DFT results

## bare copper(111), reaction [C2H4S2]H* + HfCl4 → [C2H4S2]HfCl3* + HCl at a full inhibitor layer of 1,2-ethanedithiol (bound by ethanedithiol → C2H5S2* + ½ H2; 6.1 per nm²), 1.48 nm² supercell
r2SCAN+rVV10 results
remark: an unconfirmed saddle
Bader net atomic charge of the reacting S at the saddle point: -0.56 e
Bader net atomic charge of the reacting H at the saddle point: 0.34 e
Bader net atomic charge of the reacting Hf at the saddle point: 2.37 e
Bader net atomic charge of the reacting Cl at the saddle point: -0.43 e

## bare tungsten(110), reaction C6H5S* + H2O → PhSH + OH* at a full inhibitor layer of benzenethiol (bound by PhSH → C6H5S* + ½ H2; 2.0 per nm²), 1.48 nm² supercell
r2SCAN+rVV10 results
Bader net atomic charge of the reacting S at the saddle point: -0.34 e
Bader net atomic charge of the reacting O at the saddle point: -1.21 e
Bader net atomic charge of the reacting H at the saddle point: 0.37 e